Computed values

| crystal | case | method | remark | ¹⁷O NMR quadrupolar coupling parameter C_Q [MHz] | EFG asymmetry parameter η |
|---|---|---|---|---|---|
| low-density a-InGaZnO4 (ρ = 5.53 g/cm³) | O atom (bonded to 1 In, 1 Ga and 2 Zn at 1.94 to 2.22 Å), defect-free, quenched sample 1 | DFT (r2SCAN) | such values missed their lab check; a learned potential made the glass | -0.84 | 0.46 |